First-principles data

bare cubic TaN(100), distorted, MoO2Br2 adsorbed, 1.54 nm² cell, gas at 10 Pa / transition-state theory on optB88-vdW//r2SCAN+rVV10 (remark: not checked against measurements; its electronic state is in doubt; the ideal slab's distortion is peculiar to this cell) / log10 of the fractional coverage of physisorbed or chemisorbed intact molecules in equilibrium with the gas at 250 °C, not counting reactions: 0.0
OH-terminated hexagonal La2O3(0001) at a coverage of 10.0 OH nm⁻², reaction O-H* + MoO2Cl2 → O-MoOCl2(OH)*, lateral cell area: 1.20 nm² / ωB97M-V//r2SCAN+rVV10 (remark: not checked against measurements; other bonds change too; the slab has a lower form; the surface has many forms, and lower ones may exist) / adsorbed-product state energy with respect to the isolated reactants: -2.31 eV
OH-terminated amorphous Al2O3 (7.2 OH nm⁻²), trimethylindium adsorbed on a full inhibitor layer of (dimethylamino)trimethylsilane (bound by SiMe3(NMe2) + H* → SiC3H9* + C2H7N; 2.7 per nm²), supercell area 1.11 nm², p_gas = 10 Pa / transition-state theory on rev-vdW-DF2//r2SCAN+rVV10 (remark: not checked against measurements; one patch of a glass that a learned potential made; the slab has a lower form; with estimated vibrations) / log10 of the fractional coverage of physisorbed or chemisorbed intact molecules in equilibrium with the gas at 250 °C, not counting reactions: -7.4
OH-terminated amorphous HfO2 (6.7 OH nm⁻²), reaction [C5H9O2]* + HfCl4 → Cl* + [C5H9O2]HfCl3* at a full inhibitor layer of pivalic acid (bound by tBuCOOH + OH* → C5H9O2* + H2O; 3.3 per nm²), lateral cell area: 1.19 nm² / HSE06-D3(BJ)//r2SCAN+rVV10 (remark: not checked against measurements; one patch of a glass that a learned potential made) / adsorbed-product state energy with respect to the isolated reactants: -1.80 eV
bare TiN(100), reaction [C2H5S]* + Ru(EtCp)2 → EtCp* + [C2H5S]Ru(EtCp) (Ru(EtCp)2 = bis(ethylcyclopentadienyl)ruthenium) at a full inhibitor layer of diethyl disulfide (bound by Et2S2 → 2 C2H5S*; 2.8 per nm²), less one molecule per cell,, 1.78 nm² cell / r2SCAN+rVV10 (remark: not checked against measurements; from a constrained structure, not a true saddle; the constraint may raise the top) / energy of the transition state with respect to the separated reactants: 1.90 eV / activation barrier from the adsorbed state: 2.69 eV
bare Mo(110), reaction MoF6 → MoF4* + F* + F* at a full inhibitor layer of trimethoxy(propyl)silane (bound by Si(nPr)(OMe)3 → SiC5H13O2* + CH2O* + ½ H2; 2.0 per nm²), less one molecule per cell,, 1.54 nm² cell, gas at 10 Pa / transition-state theory on rev-vdW-DF2//r2SCAN+rVV10 (remark: not checked against measurements; an upper limit; its electronic state is in doubt; with estimated vibrations) / base-10 logarithm of the per-site net rate in s⁻¹ at 250 °C, assuming no competing reactions: 4.2 / base-10 logarithm of the per-site net rate in s⁻¹ at 400 °C, assuming no competing reactions: 4.1 / base-10 logarithm of the per-site net rate in s⁻¹ at 550 °C, assuming no competing reactions: 4.1
hydroxylated rutile SnO2(110), with 4.7 terminal OH and 4.7 bridging OH per nm², reaction Mo(CO)6 → Mo(CO)5* + CO, 1.29 nm² cell / r2SCAN+rVV10 (remark: sensitive to the slab's thickness) / length of the Mo-O bond created by the reaction, measured in the product: 2.31 Å
pristine W(110), tris(dimethylamino)silane adsorbed on a full inhibitor layer of butanethiol (bound by BuSH → C4H9S* + ½ H2; 6.1 per nm²), supercell area 1.48 nm², p_gas = 10 Pa / transition-state theory on rev-vdW-DF2//r2SCAN+rVV10 (remark: not checked against measurements; with estimated vibrations) / log10 of the fractional coverage of physisorbed or chemisorbed intact molecules in equilibrium with the gas at 250 °C, not counting reactions: -11.3
hydroxylated monoclinic ZrO2(-111), with 4.5 bridging OH per nm², carrying the product of Mo(C6H6)2 → Mo(C6H6)* + C6H6, reaction Mo(C6H6)* + H2 → Mo(H2)* + C6H6 (with the co-reactant's H-H bond parted), lateral cell area: 1.33 nm² / rev-vdW-DF2//r2SCAN+rVV10 (remark: not checked against measurements; the precursor's own reaction is doubtful) / reaction energy between isolated reactants and isolated products: 2.03 eV / ΔE_rxn (separated reactants → separated products, surface annealed): 1.88 eV
Si(100)-(2×1) with one Si–OH and one Si–H per dimer and all Si–OH sites along the same edge of the row, reaction Si-H* + MoCl5 → Si-Cl* + MoHCl4 at a full inhibitor layer of (dimethylamino)trimethylsilane (bound by SiMe3(NMe2) + H* → SiC3H9* + C2H7N; 3.4 per nm²), lateral cell area: 1.18 nm² / HSE06-D3(BJ)//r2SCAN+rVV10 (remark: not checked against measurements; from a constrained structure, not a true saddle) / energy of the transition state with respect to the separated reactants: 2.91 eV / shift of the transition-state energy by the inhibitor, inhibited less uninhibited surface, each at its best site: 3.44 eV
Si0.5Ge0.5(100)-(2×1):H (1 H per dimer atom), reaction Si-H* + SiH3Cl → Si-Cl* + SiH4, supercell area 1.22 nm², p_gas = 10 Pa / transition-state theory on ωB97M-V//r2SCAN+rVV10 (remark: r2SCAN+rVV10 missed its lab check on sticking probabilities; one random arrangement of the alloy; with estimated vibrations) / base-10 logarithm of the per-site net rate in s⁻¹ at 150 °C, assuming no competing reactions: -17.3 / base-10 logarithm of the per-site net rate in s⁻¹ at 250 °C, assuming no competing reactions: -13.7 / base-10 logarithm of the per-site net rate in s⁻¹ at 350 °C, assuming no competing reactions: -11.3 / base-10 logarithm of the per-site net rate in s⁻¹ at 450 °C, assuming no competing reactions: -9.5
β-Si3N4(0001) with 6.0 OH and 6.0 NH per nm², carrying the product of O-H* + MoCp2H2 → O-MoH(C5H5)2* + H2, H2 adsorbed, lateral cell area: 1.50 nm² / r2SCAN+rVV10 (remark: the slab has a lower form) / Δμ per cell on adsorption (positive for positive end outward): 0.00 e Å / zero-point vibrational energy correction to E_ads: 0.05 eV / adsorption entropy from harmonic vibrational frequencies at 250 °C and 1 bar: -67 J/(mol K)
amorphous Ta2O5 with 4.7 OH per nm², carrying the product of O-H* + Ru(EtCp)(dmpd) → O-Ru(EtCp)* + Hdmpd, reaction Ru(EtCp)* + H2 → RuH(EtCp)* + H* (with that H on an atom that held the fragment), 1.27 nm² cell / rev-vdW-DF2//r2SCAN+rVV10 (remark: not checked against measurements; a bond of the adsorbed molecule is much longer than in the gas; one patch of a glass that a learned potential made; the precursor's own reaction is doubtful; the slab has a lower form) / activation barrier from the adsorbed state: 1.18 eV
bare β-Mo2N(001), reaction Hf(NMe2)4 → Hf(NMe2)3* + NMe2* (Hf(NMe2)4 = tetrakis(dimethylamido)hafnium), supercell area 1.44 nm², p_gas = 10 Pa / transition-state theory on optB88-vdW//r2SCAN+rVV10 (remark: r2SCAN+rVV10 missed its lab check on sticking probabilities; its electronic state is in doubt; r2SCAN+rVV10's magnetism here may be an artefact; the saddle may be that of another motion; the slab has a lower form; with estimated vibrations) / log10 k_fwd (k_fwd in s⁻¹, adsorbed reactant) at 250 °C: 5.9
pristine Pt(111), reaction Ru(tmm)(CO)3 → C7H5O3Ru* + H* (by C-H scission; Ru(tmm)(CO)3 = tricarbonyl(trimethylenemethane)ruthenium) at a full inhibitor layer of butylphosphonic acid (bound by BuPO3H2 → PC4H10O3* + ½ H2; 4.8 per nm²), less one molecule per cell,, supercell area 1.67 nm², p_gas = 10 Pa / transition-state theory on optB88-vdW//r2SCAN+rVV10 (remark: not checked against measurements; an unconfirmed saddle; the reference layer relaxed to a lower form; with estimated vibrations) / Arrhenius activation energy at 250 °C, relative to the adsorbed state: 1.91 eV / log10 k_fwd (k_fwd in s⁻¹, adsorbed reactant) at 250 °C: -6.6 / log10 of the back-reaction rate constant in s⁻¹ at 250 °C: -5.6 / log10 of the reaction probability at 250 °C: -16.6
amorphous RuO2 film on Ru(0001) bearing 3.8 OH/nm² (model of the native oxide on Ru), reaction C4H12NOSi* + H2 → C4H13NOSi + H* at a full inhibitor layer of bis(dimethylamino)dimethylsilane (bound by SiMe2(NMe2)2 + H* → SiC4H12N* + C2H7N; 1.9 per nm²), lateral cell area: 1.57 nm² / r2SCAN+rVV10 (remark: this method missed its lab check on layers' densities and losses; one patch of a glass that a learned potential made; the reference surface relaxed to a lower form; the surface rearranged as it relaxed) / activation barrier from the adsorbed state: 0.27 eV / energy of the transition state with respect to the separated reactants: 0.21 eV / adsorbed-product state energy with respect to the isolated reactants: -0.65 eV / reaction energy between isolated reactants and isolated products: 0.96 eV / by-product desorption energy: 1.61 eV
pristine Ru(0001), reaction [C6H5FN]* + Ru(tmm)(CO)3 → [C6H5FN]Ru(tmm)(CO)2* + CO (Ru(tmm)(CO)3 = tricarbonyl(trimethylenemethane)ruthenium) at a full inhibitor layer of FC6H4NH2 (bound by FC6H4NH2 → C6H5NF* + ½ H2; 2.5 per nm²), supercell area 1.57 nm², p_gas = 10 Pa / transition-state theory on optB88-vdW//r2SCAN+rVV10 (remark: not checked against measurements; an unconfirmed saddle; with estimated vibrations) / log10 k_fwd (k_fwd in s⁻¹, adsorbed reactant) at 250 °C: -0.9
methylated amorphous SiO2 (a model of SiOCH), with 2.8 Si-CH3 and 1.4 OH per nm², carrying the product of O-H* + Mo(C6H6)2 → O-Mo(C6H6)(C6H6·H)*, reaction Mo(C6H6)(C6H6·H)* + H2 → Mo(C6H6·H)(H2)* + C6H6 (with the co-reactant's H-H bond parted), 1.45 nm² cell / r2SCAN+rVV10 (remark: one patch of a glass that a learned potential made; the slab may have a lower form) / transition-state Bader charge of the reacting Mo atom: 1.53 e
clean C54-TiSi2(001) surface, H2O adsorbed on a full inhibitor layer of ethanol (bound by EtOH → C2H5O* + H*; 5.1 per nm²), lateral cell area: 1.57 nm² / optB88-vdW//r2SCAN+rVV10 (remark: r2SCAN+rVV10 missed its lab check on layers' densities and losses; the reference surface relaxed to a lower form; the slab has a lower form) / adsorption energy for molecular (undissociated) adsorption, negative if favorable: -0.43 eV
pristine Cu(111), tris(dimethylamino)silane adsorbed on a full inhibitor layer of aniline (bound by aniline → C6H6N* + ½ H2; 5.4 per nm²), less one molecule per cell,, supercell area 1.48 nm², p_gas = 10 Pa / transition-state theory on rev-vdW-DF2//r2SCAN+rVV10 (remark: not checked against measurements; with estimated vibrations) / log10 of the fractional coverage of physisorbed or chemisorbed intact molecules in equilibrium with the gas at 250 °C, not counting reactions: -10.5
amorphous WO3 with 4.1 OH per nm² (a model of tungsten's native oxide), carrying the product of O-H* + RuCpEt(CO)2 → O-Ru(C5H5)(CO)2* + C2H6, reaction Ru(C5H5)(CO)2* + H2 → RuH(CO)2* + CpH, lateral cell area: 1.46 nm² / optB88-vdW//r2SCAN+rVV10 (remark: not checked against measurements; one patch of a glass that a learned potential made; other bonds change too; the precursor's own reaction is doubtful) / adsorbed-product state energy with respect to the isolated reactants: 1.06 eV / by-product desorption energy: 0.12 eV
bare TiC(100) slab, reaction RuCp2 → C10H9Ru* + H* (by C-H scission; RuCp2 = bis(cyclopentadienyl)ruthenium), lateral cell area: 1.21 nm² / rev-vdW-DF2//r2SCAN+rVV10 (remark: not checked against measurements) / reaction energy to the adsorbed products relative to the separated reactants (annealed surface): -1.25 eV
GaN(0001) with every outermost Ga atom capped, 75% by OH and 25% by H2O, reaction O-H* + Ru(EtCp)2 → O-Ru(EtCp)* + EtCpH (Ru(EtCp)2 = bis(ethylcyclopentadienyl)ruthenium), lateral cell area: 1.05 nm² / r2SCAN+rVV10 (remark: this method missed its lab check on barriers; a lower path may exist; the polar slab has an unscreened field; the slab has a lower form) / activation barrier from the adsorbed state: 2.40 eV / energy of the transition state with respect to the separated reactants: 1.56 eV